First-principles data

compound	space group	functional	average Bader volume per Cs atom [Å³]	average Bader volume per Ag atom [Å³]	average Bader volume per Ti atom [Å³]	average Bader volume per Cl atom [Å³]
CsAgTiCl6	P312	r²SCAN+rVV10	39.0	19.6	8.3	31.6